Computed values

[r2SCAN+rVV10] Ge3 S5 Se1 in Cm, #8, +3% biaxial strain in the (001) plane, other dimensions held (remark: without LO-TO splitting): maximum zone-center phonon frequency (no LO-TO splitting) = 376 1/cm
[r2SCAN meta-GGA] InGaAl2Sb2As2 in Cm, +2.4% uniaxial strain along [010] (remark: without LO-TO splitting): maximum zone-center phonon frequency (no LO-TO splitting) = 335 1/cm